Simulation summary

Q: What does PBEsol give for AlGaP2 (P3m1)?
A: The mean atomic volume is 20.3 Å³ per atom.

Task: estimate the PBEsol result for monoclinic HfTi7Si8 (Pm) (uniaxially strained by -1% along [010]).
Answer: density of states N(E) averaged over approximately E_F ± 0.4 eV 0.390 states/eV per atom, strain energy per atom 1.074 meV atom⁻¹ and uniaxial tensile stress (negative in compression) -2.084 GPa